Simulation summary

crystal	space group	functional	ΔH_f [eV/atom]
PbAs2O6	P63/mcm	DFT (r2SCAN)	-1.4
Sc2CCl2	R-3m, No. 166	optB88-vdW	-1.8